{"formula": "trigonal Hf3CN2", "sg": "P-3m1", "case": "(0001) in-plane biaxial strain of +1.6%", "xc": "PET-MAD-S 1.6 (machine-learned potential)", "energy difference ΔE with respect to the unstrained lattice [meV per atom]": 7.750, "half-trace of the in-plane stress tensor (compression negative) [GPa]": 6.457}
{"formula": "orthorhombic ScNbN2O", "sg": "Cmmm", "case": "under uniaxial strain of +1% in the [010] direction", "xc": "PET-OMAD-S (machine-learned potential)", "cell volume per atom [Å3/atom]": 16.1}
{"formula": "monoclinic In3AlSb2As2", "sg": "C2", "case": "(100) in-plane biaxial strain of +0.8%", "xc": "MACE-MPA-0+D3(BJ) (machine-learned potential)", "cell volume per atom [Å3/atom]": 30.0}
{"formula": "tetragonal La2ScAlO6", "sg": "P4/mmm", "case": "pressure: 3 GPa", "xc": "DFT-LDA", "calculated energy band gap [eV]": 2.81}
{"formula": "rhombohedral Zn3HgTe4", "sg": "R3m", "xc": "GGA-PBE", "cell volume per atom [Å3/atom]": 31.3}
{"formula": "HgZnSSe", "sg": "R3m", "xc": "Stillinger-Weber (force field)", "cell volume per atom [Å3/atom]": 23.8}
{"formula": "tetragonal ReMoO6", "sg": "P4/mmm", "xc": "MACE-MPA-0 (machine-learned potential)", "remark": "doubtful: the cells may differ in a second way, such as a distortion that only some of them made, so their differences needn't come from the stated change", "cell volume per atom [Å3/atom]": 14.0}
{"formula": "TiNi2Al", "sg": "Fm-3m", "xc": "r²SCAN", "cell volume per atom [Å3/atom]": 12.5}